compound & space group & case & theory & remark & result \\
\hline
ZrCr$_{2}$SiC$_{4}$ & P3m1 & constrained to the TiCr$_{2}$SiC$_{4}$ lattice & TPSS & doubtful: the average over energy may be far from the value at the Fermi level itself, and can even change the other way & mean density of states in a window of roughly ±0.2 eV centred on E$_{F}$ 0.468 states/eV per atom \\
TiCr$_{2}$Mn & F$\bar{4}$3m & - & HISS & - & mean density of states in a window of roughly ±0.2 eV centred on E$_{F}$ 0.748 states/eV per atom; average Fermi velocity 4.039 10⁵ m/s \\
GaSnSbTe$_{4}$ & R3m & - & optPBE-vdW & - & mean density of states in a window of roughly ±0.2 eV centred on E$_{F}$ 0.409 states/eV per atom \\
Tl3BiS4 & I4/mmm & - & PET-MAD-S 1.6 (machine-learned potential) & - & ΔE$_{f}$ -0.4 eV per atom \\